Calculated properties

Q: What does PBEsol give for LiMoSi (P4/nmm, no. 129)?
A: The mean atomic volume is 15.9 Å3/atom.

Task: estimate the PBE result for LiMgZnGa (F-43m, no. 216).
Answer: mean atomic volume 16.6 Å3/atom